Relaxed structures from a DFT study of Se on P's site at the In core of the 30° Shockley partial in InP (F-43m)

They can include metastable forms and reference structures, such as a clean host or a free molecule. Learned potentials proposed many of the starting structures, and made any amorphous part.

The defect in the dipole's cell (In288P287Se, charge +1), relaxed in r2SCAN:
576
Lattice="22.3452 -20.4671 0.9988 21.172 20.4671 -0.9253 0 0 16.707" pbc="T T T"
P 13.007 9.789 -0.404
In 27.544 7.224 -0.256
P 27.513 9.777 -0.257
In 15.437 10.628 -0.274
In 29.908 10.644 -0.341
P 17.894 6.388 -0.227
P 25.14 6.376 -0.196
In 20.312 7.228 -0.192
P 20.285 9.782 -0.206
In 22.698 10.63 -0.202
P 15.47 13.191 -0.247
P 22.7 13.185 -0.162
In 17.895 14.041 -0.171
In 25.106 14.036 -0.197
In 25.207 3.824 -0.131
P 17.969 16.599 -0.075
P 25.132 16.591 -0.113
In 20.394 17.47 -0.055
In 15.858 0.442 0.034
In 22.932 0.415 0.022
P 13.522 -0.48 0.14
In 13.548 -3.035 0.294
In 27.983 -3.003 0.258
P 30.529 -7.234 0.398
P 32.995 -3.763 0.412
In 11.177 -6.568 0.485
In 32.955 -6.354 0.498
P 11.227 -4.052 0.495
P 8.738 -7.282 0.621
In 6.348 -3.005 0.74
In 35.446 -2.924 0.854
P 6.396 -0.442 0.874
In 4.063 0.469 0.995
P 42.967 -0.44 1.101
In 40.575 0.425 1.168
P 4.409 3.004 1.247
P 35.628 -0.393 1.279
In 6.861 3.832 1.307
P 6.922 6.389 1.423
In 35.934 3.893 1.52
P 9.977 -0.638 1.633
P 35.971 6.441 1.558
In 9.36 7.202 1.619
P 11.893 2.921 1.719
P 33.528 3.128 1.693
In 31.148 7.289 1.701
P 31.131 9.832 1.729
In 11.798 10.663 1.669
In 14.302 3.826 1.844
P 14.245 6.383 1.764
P 28.762 6.389 1.824
P 16.655 9.786 1.825
In 26.311 10.629 1.839
In 28.817 3.835 1.895
P 21.523 6.377 1.903
In 16.669 7.228 1.852
In 23.933 7.226 1.893
P 23.904 9.78 1.883
In 19.075 10.632 1.881
P 19.094 13.19 1.921
P 26.306 13.183 1.876
In 21.509 14.045 1.936
P 31.286 -0.464 1.988
P 19.181 2.975 1.953
P 26.423 2.968 1.956
In 21.591 3.823 1.969
P 21.569 16.602 2.03
In 23.98 17.469 2.002
P 24.159 -0.448 2.112
In 12.245 0.41 2.144
In 19.343 0.426 2.134
In 26.547 0.416 2.089
P 16.944 -0.428 2.185
P 19.532 -17.482 2.298
In 21.94 -16.619 2.25
P 22.006 -14.061 2.336
In 24.422 -13.213 2.342
In 21.992 -6.396 2.342
P 21.923 -3.841 2.264
In 17.1 -2.981 2.3
In 24.334 -2.998 2.276
In 33.527 0.667 2.336
In 17.203 -13.19 2.398
P 24.444 -10.653 2.373
P 17.202 -10.638 2.427
In 19.61 -9.794 2.377
In 26.864 -9.813 2.42
P 26.854 -7.252 2.389
P 19.581 -7.239 2.359
In 14.752 -6.405 2.448
P 14.708 -3.848 2.409
P 29.227 -3.849 2.369
In 31.642 -2.972 2.418
In 29.275 -6.41 2.468
In 9.964 -3.103 2.478
P 31.728 -10.688 2.565
In 12.376 -9.818 2.566
P 12.357 -7.269 2.609
P 34.17 -7.227 2.612
In 7.533 -6.434 2.717
In 36.605 -6.404 2.83
P 7.56 -3.884 2.777
In 7.827 0.43 2.804
P 36.667 -3.844 2.925
In 39.115 -3.009 3.02
P 2.978 -0.439 3.102
P 39.377 -0.46 3.238
In 0.59 0.436 3.162
In 36.991 0.376 3.351
P 8.136 2.93 3.379
P 37.102 2.959 3.57
In 10.593 3.724 3.746
P 10.585 6.309 3.729
In 34.776 7.272 3.664
In 32.38 3.992 3.805
P 32.346 6.517 3.793
In 13.002 7.21 3.836
P 13.008 9.784 3.777
In 29.925 10.66 3.829
In 27.553 7.24 3.915
P 27.525 9.794 3.917
In 15.434 10.634 3.904
P 15.459 13.198 3.931
P 15.525 2.97 3.97
P 30.037 2.968 3.96
In 17.951 3.818 4.027
In 25.211 3.826 4.038
P 17.887 6.374 3.952
P 25.15 6.38 3.977
In 20.306 7.223 3.987
P 20.287 9.78 3.97
In 22.7 10.634 3.975
P 22.716 13.193 4.013
In 17.885 14.04 4.012
In 25.125 14.053 3.978
In 30.12 0.391 4.109
P 22.812 2.97 4.063
P 17.949 16.597 4.115
P 25.192 16.614 4.061
In 20.37 17.464 4.127
P 27.732 -0.454 4.197
P 20.576 -0.439 4.209
In 15.659 0.425 4.237
In 22.965 0.42 4.193
P 23.133 -17.474 4.337
In 25.554 -16.612 4.342
In 20.716 -2.991 4.348
In 18.323 -16.626 4.395
P 25.629 -14.055 4.435
In 20.798 -13.209 4.43
P 23.206 -7.245 4.437
P 18.316 -3.841 4.381
P 25.559 -3.85 4.381
In 27.974 -2.997 4.429
P 13.221 -0.436 4.369
P 18.39 -14.065 4.473
In 28.054 -13.211 4.503
P 20.812 -10.649 4.463
P 28.091 -10.648 4.519
In 16.002 -9.798 4.526
In 23.226 -9.803 4.458
P 15.975 -7.247 4.519
In 18.377 -6.395 4.45
In 25.624 -6.407 4.466
In 13.476 -2.986 4.476
P 13.602 -10.654 4.622
In 30.519 -9.802 4.633
P 30.534 -7.227 4.573
P 32.993 -3.734 4.553
In 11.115 -6.359 4.671
In 32.953 -6.321 4.665
P 11.058 -3.768 4.689
P 8.733 -7.256 4.796
In 6.435 -2.998 4.908
In 35.464 -2.97 5.021
P 6.741 -0.439 4.998
In 4.297 0.428 5.137
In 33.599 0.655 5.133
P 42.888 -0.444 5.292
In 40.501 0.429 5.371
P 4.447 2.983 5.413
P 35.843 -0.471 5.48
In 6.885 3.816 5.464
P 6.934 6.379 5.585
In 35.957 3.899 5.673
P 35.98 6.446 5.739
In 9.365 7.203 5.787
In 11.796 10.671 5.842
P 11.841 2.887 5.926
P 33.568 3.105 5.858
P 14.231 6.36 5.947
In 31.138 7.305 5.896
P 31.128 9.845 5.911
In 14.273 3.795 6.033
In 28.809 3.837 6.023
P 28.757 6.394 5.997
In 16.657 7.216 6.027
P 16.651 9.777 5.998
In 26.309 10.624 6.013
P 19.189 2.975 6.127
P 26.416 2.971 6.129
In 21.599 3.823 6.143
P 21.526 6.376 6.078
In 23.936 7.223 6.065
P 23.903 9.777 6.059
In 19.072 10.626 6.056
P 19.097 13.184 6.093
P 26.299 13.176 6.058
In 21.512 14.044 6.107
P 31.474 -0.387 6.174
P 21.577 16.602 6.194
In 23.986 17.478 6.159
P 16.966 -0.437 6.282
P 24.146 -0.447 6.301
In 19.359 0.425 6.27
In 26.531 0.418 6.269
In 21.927 -16.615 6.429
P 19.516 -17.48 6.474
P 22.001 -14.057 6.513
In 24.416 -13.201 6.52
P 24.446 -10.643 6.549
P 19.58 -7.237 6.544
In 21.991 -6.396 6.522
P 14.709 -3.857 6.536
P 21.922 -3.841 6.451
P 29.258 -3.819 6.533
In 17.1 -2.989 6.456
In 24.331 -2.997 6.454
In 17.21 -13.187 6.574
P 17.204 -10.634 6.611
In 19.612 -9.792 6.557
In 26.868 -9.801 6.598
P 26.865 -7.239 6.564
In 14.758 -6.411 6.606
In 29.288 -6.385 6.639
In 31.678 -2.913 6.575
In 12.103 0.403 6.565
P 31.73 -10.688 6.738
In 12.376 -9.822 6.702
P 12.36 -7.275 6.699
P 34.164 -7.22 6.78
In 7.527 -6.45 6.905
In 9.927 -3.102 6.918
In 36.599 -6.406 7.018
P 7.529 -3.903 6.998
P 36.651 -3.848 7.125
In 39.092 -2.995 7.207
P 3.009 -0.427 7.19
In 7.683 0.447 7.231
In 0.615 0.437 7.278
P 39.319 -0.443 7.46
In 36.934 0.456 7.593
P 8.092 2.966 7.581
P 9.933 -0.629 7.743
P 37.105 3.009 7.755
In 34.765 7.286 7.837
In 10.562 3.744 7.943
In 32.363 3.919 7.937
P 10.576 6.324 7.908
P 32.354 6.467 7.956
In 12.997 7.216 8.012
P 13.007 9.79 7.95
In 29.908 10.647 8.011
P 15.555 2.976 8.143
P 29.999 3.007 8.122
P 17.895 6.388 8.127
In 27.544 7.227 8.091
P 20.286 9.783 8.147
P 27.513 9.78 8.095
In 15.437 10.629 8.08
P 15.47 13.191 8.106
In 30.161 0.462 8.179
P 22.81 2.967 8.244
In 17.966 3.837 8.197
In 25.212 3.822 8.214
P 25.142 6.375 8.156
In 20.313 7.228 8.161
In 22.698 10.63 8.151
P 22.701 13.185 8.192
In 17.895 14.04 8.183
In 25.106 14.036 8.156
P 25.132 16.591 8.241
P 27.779 -0.436 8.342
P 17.968 16.598 8.277
In 20.393 17.47 8.299
P 20.534 -0.433 8.394
In 15.858 0.442 8.388
In 22.935 0.415 8.375
P 23.14 -17.474 8.502
In 25.563 -16.614 8.5
In 20.7 -2.985 8.525
P 13.522 -0.48 8.494
In 18.337 -16.616 8.58
P 25.633 -14.057 8.6
In 20.803 -13.204 8.61
P 20.819 -10.646 8.64
In 23.232 -9.799 8.637
P 23.215 -7.241 8.614
In 18.363 -6.389 8.629
In 25.632 -6.399 8.639
P 18.294 -3.833 8.561
P 25.574 -3.841 8.554
In 13.549 -3.035 8.648
In 27.989 -2.983 8.583
P 18.395 -14.057 8.652
In 28.061 -13.224 8.669
P 28.092 -10.657 8.693
In 15.987 -9.792 8.704
P 15.956 -7.237 8.701
P 30.53 -7.231 8.747
P 32.977 -3.743 8.728
P 13.576 -10.626 8.799
In 30.518 -9.807 8.806
In 11.177 -6.566 8.838
In 32.949 -6.328 8.838
P 11.227 -4.051 8.849
P 8.738 -7.281 8.974
In 6.348 -3.005 9.093
In 35.422 -2.938 9.198
P 6.396 -0.442 9.228
In 4.063 0.47 9.349
P 42.968 -0.44 9.455
In 40.577 0.427 9.519
P 35.642 -0.403 9.626
P 4.409 3.004 9.601
In 6.861 3.833 9.66
P 6.923 6.39 9.776
In 35.94 3.892 9.864
P 35.972 6.44 9.909
P 9.977 -0.638 9.986
P 33.525 3.145 10.027
In 9.361 7.204 9.972
In 11.796 10.669 10.02
P 11.893 2.922 10.072
P 14.245 6.384 10.118
In 31.147 7.296 10.05
P 31.131 9.838 10.083
In 14.302 3.826 10.198
In 28.813 3.85 10.219
P 28.761 6.402 10.176
In 16.669 7.228 10.205
In 23.933 7.226 10.244
P 16.655 9.786 10.178
P 23.904 9.781 10.236
In 19.076 10.632 10.235
In 26.311 10.628 10.192
P 26.306 13.183 10.23
P 31.275 -0.469 10.295
P 19.181 2.976 10.306
P 26.426 2.972 10.309
In 21.592 3.824 10.32
P 21.524 6.377 10.257
P 19.094 13.19 10.274
In 21.509 14.045 10.29
In 26.561 0.419 10.416
P 21.569 16.602 10.383
In 23.98 17.469 10.355
P 16.945 -0.427 10.538
P 24.17 -0.444 10.464
In 12.245 0.411 10.497
In 19.343 0.427 10.486
In 21.94 -16.618 10.604
P 21.928 -3.838 10.618
In 24.339 -2.995 10.625
In 33.512 0.667 10.571
P 19.532 -17.482 10.651
P 22.007 -14.06 10.689
In 17.205 -13.19 10.75
In 24.423 -13.211 10.696
P 24.445 -10.652 10.727
In 19.612 -9.793 10.73
P 19.584 -7.237 10.712
P 26.855 -7.249 10.74
In 21.994 -6.394 10.694
P 29.227 -3.845 10.707
In 17.101 -2.98 10.653
In 31.643 -2.973 10.748
P 17.203 -10.637 10.78
In 26.865 -9.811 10.772
In 14.753 -6.403 10.802
In 29.276 -6.407 10.814
P 14.708 -3.847 10.763
In 9.964 -3.103 10.832
P 31.728 -10.685 10.917
In 12.377 -9.815 10.919
P 12.357 -7.267 10.963
P 34.167 -7.219 10.954
In 7.534 -6.434 11.071
P 7.561 -3.884 11.131
In 36.604 -6.404 11.182
In 7.827 0.43 11.158
P 36.662 -3.842 11.272
In 39.113 -3.012 11.372
P 2.978 -0.439 11.456
In 0.591 0.436 11.516
P 39.382 -0.462 11.59
In 37.001 0.374 11.698
P 8.137 2.93 11.732
P 37.098 2.958 11.922
In 34.781 7.277 12.014
In 10.593 3.725 12.1
In 32.4 4.008 12.149
P 10.585 6.31 12.083
P 32.348 6.528 12.144
P 13.008 9.787 12.127
In 13.002 7.212 12.188
In 29.926 10.66 12.184
In 30.059 0.48 12.304
P 15.525 2.971 12.323
P 30.037 3.023 12.31
P 17.888 6.375 12.305
P 25.149 6.383 12.331
In 20.306 7.223 12.34
In 27.552 7.242 12.269
P 20.287 9.781 12.324
P 27.524 9.795 12.272
In 15.434 10.635 12.257
In 22.701 10.634 12.328
P 15.459 13.199 12.284
In 25.125 14.052 12.332
P 22.811 2.971 12.416
In 17.951 3.818 12.38
In 25.207 3.83 12.384
P 22.716 13.193 12.367
In 17.885 14.04 12.365
P 25.192 16.614 12.415
In 22.966 0.421 12.54
P 17.948 16.598 12.467
In 20.37 17.464 12.48
P 27.732 -0.451 12.553
P 20.577 -0.439 12.56
In 15.659 0.426 12.59
P 23.133 -17.473 12.69
In 18.322 -16.627 12.748
In 25.554 -16.612 12.696
P 18.317 -3.84 12.734
P 25.567 -3.844 12.735
In 20.718 -2.99 12.701
P 13.221 -0.435 12.723
P 18.389 -14.065 12.826
P 25.63 -14.055 12.789
In 20.799 -13.208 12.783
P 20.813 -10.648 12.817
In 23.228 -9.801 12.811
P 23.209 -7.242 12.791
In 18.378 -6.394 12.803
In 25.627 -6.404 12.816
In 13.476 -2.986 12.83
In 27.985 -2.999 12.765
In 28.055 -13.211 12.856
P 28.092 -10.647 12.872
In 16.005 -9.796 12.879
P 15.976 -7.246 12.873
P 30.534 -7.223 12.924
P 32.997 -3.727 12.899
P 13.604 -10.65 12.975
In 30.52 -9.802 12.985
In 11.115 -6.358 13.025
In 32.958 -6.329 13.013
P 11.058 -3.767 13.043
P 8.733 -7.255 13.15
In 6.436 -2.998 13.261
In 33.693 0.719 13.35
In 35.474 -2.976 13.375
P 6.741 -0.439 13.351
In 4.297 0.428 13.491
P 42.886 -0.443 13.646
In 40.5 0.431 13.727
P 35.858 -0.478 13.84
P 4.447 2.983 13.766
In 6.885 3.816 13.818
P 6.934 6.379 13.939
In 35.961 3.902 14.03
P 35.978 6.447 14.092
In 9.365 7.203 14.141
P 33.563 3.109 14.215
In 11.797 10.668 14.195
P 11.841 2.887 14.279
P 14.23 6.36 14.299
In 31.14 7.301 14.253
P 31.128 9.841 14.265
In 14.273 3.795 14.386
In 28.792 3.843 14.387
P 21.525 6.377 14.432
P 28.756 6.396 14.353
In 16.657 7.216 14.38
In 23.934 7.224 14.42
P 16.65 9.777 14.351
P 23.902 9.778 14.413
In 19.072 10.626 14.409
In 26.309 10.623 14.369
P 19.097 13.184 14.446
P 26.299 13.176 14.412
Se 31.445 -0.393 14.538
P 19.188 2.975 14.48
P 26.406 2.977 14.482
In 21.597 3.823 14.496
In 21.512 14.044 14.46
P 21.576 16.602 14.547
In 23.986 17.478 14.512
P 16.966 -0.437 14.635
In 19.358 0.425 14.622
In 26.519 0.431 14.617
P 24.141 -0.448 14.652
P 19.514 -17.479 14.828
In 21.926 -16.615 14.783
P 21.924 -3.841 14.804
In 17.1 -2.989 14.809
In 24.333 -2.998 14.807
P 22.001 -14.057 14.866
In 17.211 -13.187 14.927
In 24.416 -13.201 14.873
P 24.446 -10.642 14.903
In 19.612 -9.793 14.911
P 19.581 -7.237 14.897
P 26.862 -7.239 14.918
In 21.992 -6.396 14.876
P 14.709 -3.857 14.889
P 29.243 -3.822 14.894
In 12.103 0.403 14.918
P 17.203 -10.635 14.965
In 26.868 -9.803 14.952
In 14.758 -6.412 14.959
In 29.286 -6.4 14.995
In 31.694 -3.082 14.971
P 31.73 -10.687 15.091
In 12.376 -9.823 15.056
P 12.36 -7.276 15.052
P 34.164 -7.221 15.133
In 7.527 -6.45 15.259
In 9.927 -3.102 15.271
In 36.601 -6.408 15.373
P 7.528 -3.904 15.352
P 36.654 -3.847 15.482
P 3.009 -0.427 15.544
In 39.096 -2.993 15.562
In 0.614 0.437 15.632
In 7.683 0.447 15.585
P 39.315 -0.441 15.815
P 8.092 2.966 15.935
In 36.931 0.464 15.965
P 9.933 -0.629 16.097
P 37.102 3.014 16.114
In 34.764 7.282 16.194
In 10.562 3.744 16.296
In 32.371 3.904 16.318
P 10.576 6.323 16.262
P 32.353 6.453 16.311
In 12.997 7.215 16.365
P 15.554 2.976 16.496
P 29.996 3.008 16.477
P 22.806 2.967 16.597
In 17.966 3.837 16.551
P 27.729 -0.46 16.699
P 20.531 -0.434 16.746
In 30.069 0.484 16.699
P 23.14 -17.474 16.855
In 18.337 -16.615 16.935
In 25.563 -16.615 16.853
P 18.293 -3.834 16.913
P 25.567 -3.847 16.91
In 20.698 -2.986 16.878
P 18.394 -14.057 17.006
P 25.632 -14.058 16.954
In 20.802 -13.205 16.964
In 28.061 -13.225 17.022
P 28.091 -10.658 17.047
P 20.818 -10.647 16.994
In 23.231 -9.802 16.991
P 23.212 -7.244 16.967
In 18.362 -6.391 16.982
In 25.628 -6.405 16.996
In 15.985 -9.795 17.058
P 15.954 -7.239 17.054
P 13.574 -10.63 17.153
In 30.517 -9.812 17.161
